Within r2SCAN on HSE06 geometries, La on Zr's site in monoclinic ZrO2 (space group P21/c) (charge 0, spin 1/2, about C1 symmetry, nucleus: Zr with 7 O at 2.01 to 2.34 Å, 2.12 Å from the atom with the most spin) (remark: a lower, rearranged state exists; the isotropic part lacks core polarization; in a test radical the isotropic part was over 25% off the all-electron value) is found to have an axial ⁹¹Zr hyperfine coupling b (A∥ = a + 2b) of -1.19 MHz.
C on O's site in HfZrO4 (space group Pc) (polar orthorhombic phase, Hf and Zr in alternate (001) planes, charge -1, spin 1/2, on the O site with 2 Hf and 2 Zr at a mean 2.19 Å, about C1 symmetry, nucleus: Zr with 6 O at 2.04 to 2.32 Å and 1 C at 2.19 Å, 2.19 Å from the atom with the most spin) was studied in PBEsol on HSE06 geometries (remark: this charge is never the stable one; the isotropic part lacks core polarization), where its axial ⁹¹Zr hyperfine coupling b (A∥ = a + 2b) equals -8.36 MHz.